transition-state theory on optB88-vdW//r²SCAN+rVV10 predicts that tricarbonyl(1,3-cyclohexadiene)ruthenium adsorbed on a full inhibitor layer of (dimethylamino)trimethylsilane (bound by SiMe3(NMe2) + H* → SiC3H9* + C2H7N; 2.8 per nm²), less one molecule per cell, on amorphous SiO2 surface bearing 4.1 OH groups per nm² (1.45 nm² cell, gas at 10 Pa) (remark: not checked against measurements; one patch of a glass that a learned potential made; the slab has a lower form; with estimated vibrations) has a log10 of the equilibrium fractional coverage by the intact molecule, ignoring reactions (250 °C) of -6.4.